With r²SCAN, we obtain for LaRh<sub>3</sub>Zn<sub>2</sub> (P6/mmm) a bulk elastic modulus of 146 GPa.
With r²SCAN, we obtain for NbMnCo<sub>4</sub> (F-43m) a bulk elastic modulus of 187 GPa.